Computed values

r2SCAN+rVV10 run on sodium hexahydroxyplatinate (Na₂Pt(OH)₆) in No. 147 finished: mh* (ab plane) = 5.9 m_e, hole mass parallel to the c-axis = 2.0 m_e
r2SCAN+rVV10 run on YInTe₂ in No. 12 finished: average Y Bader charge = 1.84 e, average In Bader charge = 0.54 e, average Te Bader charge = -1.19 e
r²SCAN run on Np₂N₂Se in No. 164 finished: largest sphere-integrated spin magnetic moment = 2.53 μB
r²SCAN run on MgPt8In2 in Immm finished: PDOS(EF) of platinum 5d orbitals per eV per atom of Pt = 0.82, PDOS(EF) of indium 5s orbitals per eV per atom of In = 0.049, PDOS(EF) of indium 5p orbitals per eV per atom of In = 0.24
r²SCAN run on Mg₃ZrTi₂N₆ in No. 12 finished: ΔE_hull = 27 meV/atom, atomization energy per atom = 5.63 eV per atom, density = 4.60 g/cm3
r2SCAN+U run on Ba₃MgNp₂O₉ in No. 5 finished: barium 5p occupation number per atom = 5.9, mean energy of the filled barium 5p states measured from the valence band edge = -12.20 eV, neptunium 6d occupation number per atom = 1.6, mean energy of the filled neptunium 6d states measured from the valence band edge = -4.02 eV, neptunium 5f occupation number per atom = 3.6, mean energy of the filled neptunium 5f states measured from the valence band edge = -1.76 eV
r²SCAN run on La₄CuN in No. 59 finished: 450 nm reflectance = 47 %, 550 nm reflectance = 52 %, 633 nm reflectance = 53 %, 650 nm reflectance = 53 %
r2SCAN+U run on Ba₂CuMgMn₂F₁₄ in No. 2 finished: formation enthalpy = -3.3 eV per atom
r²SCAN run on CaYMgGa in No. 216 finished: λ_dip (reflectance) = 740 nm, reflectance at the local minimum of the reflection spectrum = 50 %
r2SCAN+rVV10 shifted to the HSE06 gap run on La₆IrCl₁₁ in No. 12 finished: computed onset energy in excess of the band gap Eg = 0.17 eV, photon energy at which the direct absorption coefficient reaches 10 μm⁻¹ = 1.57 eV, α_direct at λ = 589 nm = 13 per μm, maximum theoretical PV efficiency for a 0.5-micrometer-thick absorber (direct absorption only) = 28.1 %
r2SCAN+U run on U2ClF6 in C2/m finished: ΔE_hull = 28 meV/atom, density = 7.21 g/cm3
r²SCAN run on Y3Co4Al12 in P63/mmc finished: Y-site Vzz = 4.16 ×10²¹ V/m², Y quadrupolar asymmetry parameter ηQ = 0.34
r²SCAN run on CaCu5-type GdCo₅ finished: mean Gd Bader volume = 16.2 Å3, mean Co Bader volume = 13.4 Å3
r2SCAN+rVV10 run on C₁₄H₂₀Co₃N₂₂O₁₀ in No. 2 finished: cobalt 3d occupation number per atom = 7.2, mean energy of the filled cobalt 3d states measured from the valence band edge = -1.89 eV, carbon 2p occupation number per atom = 2.3, mean energy of the filled carbon 2p states measured from the valence band edge = -6.77 eV, oxygen 2p occupation number per atom = 4.7, mean energy of the filled oxygen 2p states measured from the valence band edge = -4.61 eV
r²SCAN run on URh₆In in No. 123 finished: spectral width of the indefinite-permittivity range = 0.00 eV, mean interband ε″ (800–2500 nm) = 59
r2SCAN+rVV10 run on C₁₀H₁₀ClNO₃ in No. 2 finished: V/N = 10 Å3/atom